{"formula": "InCu", "sg": "Pmma", "xc": "r2SCAN", "volume [Å³/atom]": 17}